Computed values

Q: What does r2SCAN+rVV10//rev-vdW-DF2 give for cyclo-CH₂CH₂CH₂CH₂CH adsorbed on Rh(100) (remark: the same calculation in rev-vdW-DF2 missed its lab check; some starts fell apart, so it may be short-lived)?
A: The formation energy referenced to gas-phase CH₄ and H₂ is 3.49 eV.

Q: What does HSE06 hybrid DFT give for N on O's site near the interface of SiO2 on Si(001) (5.5 Å into the amorphous SiO2 from interface 2, at a site bonded to 2 Si, Fermi level at the VBM of Si, against N2 molecules and O2 molecules) (remark: one site in one model; not checked against measurements)?
A: The formation energy of the 0 charge state is 5.37 eV and the formation energy of the -1 charge state is 5.44 eV.

Task: estimate the r2SCAN meta-GGA result for a Si vacancy near the interface in a HfO₂/SiO₂/Si(001) stack (depth 4.4 Å into Si measured from interface 1, the upper Si(001) face facing SiO₂, site bonded to 4 Si, Fermi energy at the Si VBM, μ_Si referenced to Si) (remark: one site in one model; the defect moves or rebonds away from this site; not converged with the cell's size; not checked against measurements).
Answer: formation energy of the +2 charge state 3.82 eV

Task: estimate the r2SCAN meta-GGA result for nitrogen substituting for oxygen near the interface of amorphous HfO₂ on amorphous InGaZn₄O₇ (4.0 Å into the amorphous InGaZn4O7 from interface 2, at a site bonded to 1 Ga + 2 Zn, Fermi level at the VBM of amorphous InGaZn4O7, against N2 molecules and O2 molecules) (remark: one site in one model; includes a wider rearrangement of the stack; not converged with the cell's size; not checked against measurements).
Answer: formation energy of the +4 charge state 1.55 eV

Q: What does r2SCAN+rVV10//rev-vdW-DF2 give for AlH(CH₃)₂I adsorbed on Al/Cu-terminated η2-CuAl(001) (axes b < c < a) (remark: the same calculation in rev-vdW-DF2 missed its lab check)?
A: The formation energy w.r.t. Al(s) + CH₄(g) + HI(g) + H₂(g) is -1.69 eV.

Q: What does r2SCAN+rVV10//rev-vdW-DF2 give for BH₂ adsorbed at Ru(101̄5) with 2.4 nm⁻² of pre-adsorbed Me-amd (1.69 nm² cell, Me-amd: N,N'-dimethylacetamidinate) (remark: the same calculation in rev-vdW-DF2 missed its lab check on clean surfaces)?
A: The formation energy referenced to gas-phase BH₃ and H₂ is -2.68 eV.

Q: What does r2SCAN+rVV10//rev-vdW-DF2 give for SiH₂CH₃_ad on the NiSi(111) facet terminated by both Ni and Si and already bearing CH₂CHCH₂ at a surface density of 1.7 nm⁻² (cell cross-section 1.16 nm^2) (remark: the same calculation in rev-vdW-DF2 missed its lab check on clean surfaces)?
A: The formation energy relative to CH₄(g), SiH₄(g) and H₂(g) is -0.77 eV and the change in E_ads with respect to the pristine surface (positive = less strongly bound) is 0.04 eV.

Task: estimate the HSE06 hybrid DFT result for H_i near the a-HfO₂/a-In₃GaZn₂O₈ interface (5.6 Å into amorphous HfO₂ from interface 2, bonded to 1 Hf + 1 O at charge +1 and to 2 Hf at charge -1, EF at the VBM of amorphous In₃GaZn₂O₈, relative to H₂ molecules) (remark: one site in one model; its depth differs with its charge; not checked against measurements).
Answer: formation energy of the -1 charge state 3.86 eV

Task: estimate the HSE06 hybrid DFT result for O_i near the a-HfO₂/a-In₂O₃ interface (2.9 Å into the amorphous In2O3 from interface 2, bonded to 1 Hf + 2 In at charge +1, bonded to 4 In at charge -2, Fermi level at the VBM of amorphous In2O3, against O2 molecules) (remark: one site in one model; not converged with the cell's size; not checked against measurements).
Answer: formation energy of the -2 charge state 4.76 eV

Task: estimate the rev-vdW-DF2 result for Al(CH₃)₂ adsorbed on the Br-precovered (8.6 nm⁻²), Al/Sc-terminated Al₃Sc(111) surface (cell cross-section 1.16 nm^2) (remark: this method missed its lab check on clean surfaces; the layer rearranges into a higher form than its reference, and a lower one may exist; an adsorbed state may be short-lived).
Answer: reaction energy of formation from solid aluminum, gaseous CH₄ and gaseous H₂ 0.64 eV

Q: What does DD-PBE0 give for O_i defect in amorphous In-Zn oxide, cation ratio In:Zn = 5:1 (site where it relaxes to a peroxide ion at charge 0, O bonded to In (2.13, 2.21 Å) and its partner O to In (2.14, 2.33, 2.63 Å), EF at the conduction band bottom, against ½O₂) (remark: a learned potential made the glass; not checked against measurements, and a related check on crystals missed; one site in one model; includes a lasting rearrangement of the glass)?
A: The energy required to form the defect in charge state -2 is -0.39 eV.

Task: estimate the rev-vdW-DF2 result for Al(CH3CH(CH2)CH3)3Cl adsorbed on Al/Cu-terminated θ-CuAl2(101) (remark: this method missed its lab check).
Answer: formation energy w.r.t. Al(s) + CH₄(g) + HCl(g) + H₂(g) 5.34 eV

Q: What does r2SCAN meta-GGA give for interstitial H near the Ge(001)/GeO₂ interface (distance 0.3 Å into a-GeO₂ from interface 1, bonding: 1 O (charge +1), 1 Ge (charge -1), EF = VBM of Ge, referenced to H₂ molecules) (remark: one site in one model; includes a wider rearrangement of the stack; the H stays a proton, with its electrons on the stack's own atoms; not converged with the cell's size; not checked against measurements)?
A: The formation energy of the 0 charge state is 1.09 eV.

Q: What does r2SCAN+rVV10 give for V_O near the a-SiO₂/1L-MoS₂ interface (6.5 Å deep in amorphous SiO₂ from interface 2, site coordinated to 2 Si, EF = 0 measured from the VBM of 1L MoS₂, molecular O₂ reference) (remark: one site in one model; not checked against measurements)?
A: The formation energy of the 0 charge state is 5.50 eV.

Task: estimate the rev-vdW-DF2 result for OH adsorbed on Mo(321) precovered with 7.2 Br per nm² (1.11 nm² cell) (remark: this method missed its lab check on clean surfaces).
Answer: formation energy referenced to gas-phase H₂O and H₂ -1.19 eV and change in E_ads with respect to the pristine surface (positive = less strongly bound) 0.62 eV

Q: What does r2SCAN meta-GGA give for O_i defect in amorphous Ga-Zn oxide, cation ratio Ga:Zn = 1:2 (where the defect of charge 0 is a peroxide species, first O coordinated to Ga at 1.89 Å and Zn at 1.98 Å, second to Zn at 1.96 and 1.98 Å, EF at the bottom of the conduction band, with respect to 1/2 O₂) (remark: a learned potential made the glass; not checked against measurements, and a related check on crystals missed; one site in one model; includes a lasting rearrangement of the glass)?
A: The energy required to form the defect in charge state -2 is -2.02 eV.

Q: What does r2SCAN meta-GGA give for an As vacancy close to the interface between Al₂O₃ and the As-terminated In₀.₅Ga₀.₅As(001) surface (1.1 Å into the In0.5Ga0.5As from interface 1, the upper As-terminated (001) face of In0.5Ga0.5As against Al2O3, at a site bonded to 1 Al + 1 Ga + 1 In, Fermi level at the VBM of In0.5Ga0.5As, against grey As) (remark: one site in one model; not converged with the cell's size; not checked against measurements)?
A: The formation energy of the +3 charge state is 1.07 eV, the formation energy of the +2 charge state is 1.34 eV and the formation energy of the +1 charge state is 0.94 eV.

Task: estimate the HISS result for a germanium vacancy close to the Ge(001)/SiO₂ interface (0.8 Å into the Ge from interface 1, at a site bonded to 2 Ge + 2 O, Fermi level at the VBM of Ge, against Ge) (remark: one site in one model; includes a wider rearrangement of the stack; not converged with the cell's size; not checked against measurements).
Answer: formation energy of the +1 charge state 2.94 eV and formation energy of the 0 charge state 2.84 eV

Task: estimate the rev-vdW-DF2 result for adsorbed Mo(NH₃)P(PF₃) on β-phase Mo₂N(001) with a mixed Mo–N termination (remark: this method missed its lab check; some starts fell apart, so it may be short-lived).
Answer: formation energy with Mo(s), HF(g), PH₃(g), NH₃(g) and H₂(g) as reference species -5.07 eV

Q: What does HSE06 (relaxed in HSE06) give for amorphous indium gallium zinc oxide (In:Ga:Zn = 2:1:1 in atomic ratio) with interstitial oxygen (at a site where it rests at charge 0 as a peroxide ion, with O bonded to Zn at 2.06 Å, In at 2.18 Å, In at 2.40 Å, and O bonded to In at 2.16 Å, In at 2.19 Å, Zn at 2.28 Å, Fermi level at the conduction band minimum, against ½O2) (remark: a learned potential made the glass; not checked against measurements, and a related check on crystals missed; one site in one model; a lower form exists)?
A: The energy required to form the defect in charge state -2 is -0.67 eV.

Task: estimate the RPBE//rev-vdW-DF2 result for CF₃C(O)₂CC(CF₃)O on Ir(100) (remark: the same calculation in rev-vdW-DF2 missed its lab check).
Answer: formation energy relative to H₂O(g), CH₄(g), HF(g) and H₂(g) 12.98 eV

Q: What does RPBE//rev-vdW-DF2 give for Co(tmeda)Cl adsorbed on Co/Si-terminated CoSi2(110) (tmeda: tetramethylethylenediamine) (remark: the same calculation in rev-vdW-DF2 missed its lab check; some starts fell apart, so it may be short-lived)?
A: The formation energy with Co(s), CH₄(g), NH₃(g), HCl(g) and H₂(g) as reference species is 6.45 eV.

Task: estimate the optB88-vdW//rev-vdW-DF2 result for SiHCl₂ adsorbed on Si-terminated Mo₃Si(110) precovered with 7.4 Br per nm² (cell cross-section 1.35 nm^2) (remark: the same calculation in rev-vdW-DF2 missed its lab check on clean surfaces; an adsorbed state may be short-lived).
Answer: formation energy relative to HCl(g), SiH₄(g) and H₂(g) -0.88 eV and change in E_ads with respect to the pristine surface (positive = less strongly bound) 1.96 eV

Task: estimate the r2SCAN meta-GGA result for tungsten substituting for gallium near the interface of amorphous HfO₂ on amorphous InGa₃Zn₂O₈ (0.9 Å into the amorphous InGa3Zn2O8 from interface 2, at a site bonded to 4 O, Fermi level at the VBM of amorphous InGa3Zn2O8, against bcc W and α-Ga) (remark: one site in one model; includes a wider rearrangement of the stack; not checked against measurements).
Answer: formation energy of the +2 charge state -2.53 eV